Calculated properties

Formula  Case  Theory  Remark  Electric quadrupole coupling constant C_Q of the ²H nucleus [MHz]  Quadrupolar asymmetry parameter η_Q
amorphous InGaZnO4  H atom (neighbours Zn at 1.72 Å (which has 4 O), In at 1.94 Å (5 O); nearest O at 2.50 and 2.52 Å) at an O vacancy holding one H (charge +1; as H on metal; the missing O was bonded to 3 In and 1 Zn; nearest metals Zn at 2.1 Å, In at 2.1 Å, In at 2.6 Å, In at 2.8 Å and Ga at 3.0 Å)  LAK on r²SCAN geometries  such values missed their lab check, which had only other elements; a learned potential made the glass; the structure isn't a minimum in HSE06; the sign means little, as η is near 1  0.037  0.95